Calculated properties

first Si-N cleavage intermediate (silicon nitride cluster model Si(NH2)2(OH)-NH2, etching species H2F3⁻, aqueous), 3 further explicit waters, etchant at 1 mol/L, associative path; at this point: adduct / ωB97M-V/SMD//B3LYP-D4 / Wiberg bond index (WBI) for the Si-N bond to the departing group: 0.81 / IAO net charge q(Si) of the central atom: 1.81 e / IAO charge q(N) of the leaving atom: -1.05 e / Si–F Wiberg index for the newly created bond: 0.49
second reaction intermediate for cleavage of the Si–N bond in Si(NH2)(OH)2-N(SiH3)2 (silicon nitride cluster model) by H2F3⁻ in aqueous solution, 3 further explicit waters, etchant at 1 mol/L, associative path; at this point: adduct / ωB97M-V/SMD//B3LYP-D4 / Wiberg bond index (WBI) for the Si-N bond to the departing group: 0.58 / IAO net charge q(Si) of the central atom: 1.84 e / IAO charge q(N) of the leaving atom: -1.33 e
Int-1 in the proton-assisted (H3O⁺) aqueous hydrolysis of the Si-N bond in the silicon nitride model Si(NH2)2(OH)-NHSiH3, 6 further explicit waters, etchant at 1 mol/L, associative path; at this point: adduct / ωB97M-V/SMD//B3LYP-D4 / Wiberg bond index (WBI) for the Si-N bond to the departing group: 0.78 / IAO net charge q(Si) of the central atom: 1.76 e / IAO charge q(N) of the leaving atom: -1.18 e
intermediate in the aqueous cleavage of the Si-N bond of Si(OPO(OH)2)(OH)2-NHSiH3 (a cluster model of nitride in phosphoric acid) by HF with HCl, 3 further explicit waters, etchant at 1 mol/L, its parts already together, associative path; at this point: adduct / ωB97M-V/SMD//B3LYP-D4 / Wiberg bond index (WBI) for the Si-N bond to the departing group: 0.43 / IAO net charge q(Si) of the central atom: 1.91 e / IAO charge q(N) of the leaving atom: -0.94 e / Si–F Wiberg index for the newly created bond: 0.54
the intermediate in the aqueous cleavage of the Si-N bond of Si(OSi(OH)3)(OH)2-NHSiH3 (a cluster model of nitride with silica on it) by H3PO4 with H3O⁺, 3 further explicit waters, etchant at 1 mol/L, its parts already together, associative path; at this point: adduct / ωB97M-V/SMD//B3LYP-D4 / Wiberg bond index (WBI) for the Si-N bond to the departing group: 0.41 / IAO net charge q(Si) of the central atom: 1.86 e / IAO charge q(N) of the leaving atom: -0.93 e